| crystal | symmetry | case | theory | remark | ΔE_sub [eV] |
|---|---|---|---|---|---|
| orthorhombic Sr3PdP4 | #71 | point defect Ba_Sr (8-fold site), site fraction 1/12 | optB88-vdW | doubtful: it includes the strain energy of another functional's geometry | 0.05 |
| CdInSbTe | R3m | As substituting for Sb, 1 in 7 | HSE06 | doubtful: it includes the strain energy of another functional's geometry | -0.17 |
| cubic ZnTe | #216 | point defect P_Zn, site fraction 1/16 | PBEsol | - | 3.37 |
| InGaB2P4 | Amm2 | Pb substituting for In, 1 in 4 | mBEEF | doubtful: it includes the strain energy of another functional's geometry | 2.10 |
| orthorhombic Sr5Pb3F | #69 | point defect In_Pb (9-fold site), site fraction 1/12 | r2SCAN+SOC | doubtful: it includes the strain energy of another functional's geometry | 0.73 |
| L12 PtNi3 | - | point defect Mg_Pt, site fraction 1/8 | PBEsol | - | 0.04 |
| orthorhombic La2ScRh4Ge3 | #21 | point defect As_Ge (5-fold site), site fraction 1/9 | optB88-vdW | doubtful: it includes the strain energy of another functional's geometry | -0.23 |
| monoclinic Ba2ZnO3 | #15 | point defect P_O (site 3 of 4), site fraction 1/12 | MACE-MPA-0 (machine-learned potential) | - | 4.29 |